Calculated properties

The (101) facet of LaMn₂Si₂ [I4/mmm, No. 139] (thickness t = 3.8 Å) was studied in DFT (PBE), where its ⟨d_NN⟩ equals 2.499 Å, its slab thickness between the outermost nuclei equals 2.801 Å and its smallest interatomic separation equals 2.350 Å.

The (100) facet of TiNbO₄ [I4̄m2, No. 119] (thickness t = 5.9 Å) was studied in DFT (PBE), where its ⟨d_NN⟩ equals 1.910 Å, its slab thickness between the outermost nuclei equals 4.770 Å and its smallest interatomic separation equals 1.806 Å.